DFT (r2SCAN) gives Ba2Pt3ZnSn4 in #115 a C_abs/V of a small sphere in water (400–700 nm) of 26 μm²/μm³ and a C_abs/V of a small sphere in water (700–1350 nm) of 6.2 μm²/μm³.
DFT (r2SCAN) gives La2ScNi3Ge4 in P-4m2 a C_abs/V of a small sphere in water (400–700 nm) of 16 μm²/μm³ and a C_abs/V of a small sphere in water (700–1350 nm) of 6.5 μm²/μm³.
DFT (r2SCAN) gives Sr2Ni4ZnSb3 in #115 a C_abs/V of a small sphere in water (400–700 nm) of 27 μm²/μm³ and a C_abs/V of a small sphere in water (700–1350 nm) of 7.3 μm²/μm³.
DFT (r2SCAN) predicts that Ni4Pt3 in #139 has a C_abs/V of a small sphere in water (400–700 nm) of 15 μm²/μm³ and a C_abs/V of a small sphere in water (700–1350 nm) of 2.7 μm²/μm³.